Computed values

G₀W₀@HSE06 (with r2SCAN's spin-orbit coupling added) predicts that Hg2Cd2ZnTe5 in I-4m2 (start: HSE06) has a lowest direct HSE06+G0W0 bandgap with SOC of 0.88 eV and a minimum direct gap minus fundamental gap (G0W0 on HSE06, with spin-orbit coupling) of 0.00 eV. HSE predicts that AlGeTe3 in #162 has a calculated minimum direct energy gap of 1.78 eV and a calculated band-gap energy (incl. SOC) of 1.39 eV.